Q: What does RPBE on rescaled r2SCAN geometries give for cleavage through a sheet of Zn on Rh sites in the (111) plane of Rh [Fm-3m] (4.0 Zn per nm² or 1 per 4 primitive cells of the plane, neutral cell, cut between atomic planes 2.19 Å apart) (remark: not checked against measurements; may be of another magnetic state)?
A: The relaxed work of separation W_sep (both surfaces combined) is 3.42 J/m^2.

Q: What does rev-vdW-DF2//r2SCAN+rVV10 give for the etch step (*Ge)GeCl3 → *GeCl + GeCl2(g) (GeCl2 leaving) on Ge(111), with one H on each top Ge atom (1.25 nm² cell) (remark: r2SCAN+rVV10 missed its lab check on barriers)?
A: The E_act is 0.90 eV, the activation energy of the reverse reaction starting from the adsorbed products is 0.57 eV and the ΔE_overall (maximum of later-state minus earlier-state energy, incl. desorption) is 0.90 eV.

Q: What does LAK on r2SCAN geometries give for an In atom (bonded to 5 O; 3.80 Å from the defect) at an O vacancy (charge +2; the missing O was bonded to 2 In and 2 Ga; nearest metals Ga at 2.3 Å, In at 2.4 Å, Ga at 2.4 Å, In at 2.4 Å and Ga at 3.3 Å) in amorphous In-Ga oxide (In:Ga = 1:2) (remark: such values missed their lab check, which had only other elements; a learned potential made the glass)?
A: The quadrupole coupling constant C_Q of ¹¹⁵In is -78 MHz.

Task: estimate the r2SCAN on HSE06 geometries result for a complex of a Si vacancy and substitutional S on the C site in 4H-CSi [P6_3mc, no. 186] (polytype: 4H, defect charge: +1, total spin: 3/2, Si site: hexagonal, C site: quasi-cubic, approx. defect point group: Cs) (remark: such values missed their lab check; a state with opposed spins is lower; the ground state is unsure; not corrected for spin contamination; values under 150 MHz may be the supercell's).
Answer: spin-spin contribution to the zero-field splitting D 1239 MHz and unsigned ZFS E value (electron spin dipolar term only) 7 MHz

Q: What does collision-limit rate theory on PBE0-D3(BJ)//ωB97X-D3(BJ) give for the gas-phase protolysis Cu(P(CH3)3)(acac) + CH3OH → Cu(P(CH3)3)(CH3O) + Hacac (Hacac: acetylacetone (enol), acac: acetylacetonate) (remark: the same calculation in ωB97M-V missed its lab check on rates; no saddle was found, and the real rate may be far lower)?
A: The log10 k_∞ at 100 °C (upper limit, k_∞ in cm³ molecule⁻¹ s⁻¹) is -19.3, the log10 k_∞ at 200 °C (upper limit, k_∞ in cm³ molecule⁻¹ s⁻¹) is -17.0, the log10 k_∞ at 300 °C (upper limit, k_∞ in cm³ molecule⁻¹ s⁻¹) is -15.4 and the log10 k_∞ at 400 °C (upper limit, k_∞ in cm³ molecule⁻¹ s⁻¹) is -14.3.

Q: What does r2SCAN with semicore states give for a Zn atom (bonded to 4 O at 1.88 to 2.12 Å) in amorphous GaZnO_x (Ga/Zn = 1/1) (quenched, defect-free, sample ID 8) (remark: such values missed their lab check; a learned potential made the glass)?
A: The C_Q(⁶⁷Zn) is -26.5 MHz.

Task: estimate the r2SCAN+rVV10 result for the reaction N-H* + AlH3(NEtMe2) → N-AlH2(NEtMe2)* + H2 (first ligand exchange) on β-Si3N4(0001) with 6.0 NH2 and 6.0 NH per nm² (1.50 nm² cell) (remark: not checked against measurements; includes a rearrangement after desorption).
Answer: energy change on desorption of the product molecule (adsorbed → gas) -0.25 eV

Task: estimate the DFT (r2SCAN) result for Ag hopping between interstitial positions in AlCV2 [P6_3/mmc, no. 194].
Answer: magnetic moment of Ag at the transition state 0 μB, saddle-point relaxation volume 19.5 Å3, shortest Ag-Al interatomic distance at the saddle point 2.24 Å and shortest Ag-V interatomic distance at the saddle point 2.53 Å

Q: What does DFT (r2SCAN) give for a Ga atom (bonded to 5 O; 3.44 Å from the defect) at an O vacancy holding one H (charge -1; as H on metal; the missing O was bonded to 1 In, 2 Ga and 1 Zn; nearest metals Ga at 1.5 Å, Zn at 1.7 Å, In at 2.4 Å, Ga at 2.5 Å and Ga at 2.9 Å) in InGaZnO4 in the amorphous phase (remark: such values missed their lab check; a learned potential made the glass; it may ionize in a larger cell; metals trap two of the electrons, and in HSE06 such forms are almost never as stable as charge +1; the sign means little, as η is near 1)?
A: The ⁷¹Ga NMR quadrupolar coupling parameter C_Q is -14.7 MHz and the η_Q is 0.93.

Task: estimate the r2SCAN+rVV10 result for one H2 molecule in GeSe glass (lowest-energy interstitial site of one cell, centre 2.78 Å from the nearest pristine host atom, shortest contact with the host H···Se 2.73 Å, static configuration) (remark: a learned potential made the glass).
Answer: net Bader charge on the molecule -0.03 e, molecular bond length 0.752 Å, maximum atomic displacement of the glass 0.23 Å and E_strain (glass) 0.04 eV

Q: What does harmonic transition-state theory on RPBE//rev-vdW-DF2 give for the reaction Co(CH3N(CH2)CH2CH2N(CH3)CH3)* → Co* + CH3N(CH2)CH2CH2N(CH3)CH3* on Co/Si-terminated CoSi2(110) (remark: an earlier saddle may be higher)?
A: The log10 of the forward rate constant in s⁻¹ at 200 °C is 9.4, the log10 of the forward rate constant in s⁻¹ at 300 °C is 10.0, the log10 of the forward rate constant in s⁻¹ at 400 °C is 10.4 and the 300 °C reverse rate constant per site at unit coverages, log10(k/s⁻¹) is 4.7.

Task: estimate the PBEsol + non-self-consistent spin-orbit coupling on rescaled r2SCAN geometries result for a freestanding NW (wire axis ∥ [001], D = 1.56 nm) of Si2Zr [Cmcm, no. 63] (42-atom Zr14Si28 repeat unit, axial transport at 300 K) (remark: not checked against measurements; partly reconstructed from the ideal cut).
Answer: ballistic conductance at E − E_F = -0.2 eV 4.20 G₀, ballistic conductance at E − E_F = -0.1 eV 6.12 G₀, ballistic conductance at E − E_F = +0.1 eV 6.76 G₀ and ballistic conductance at E − E_F = +0.2 eV 5.81 G₀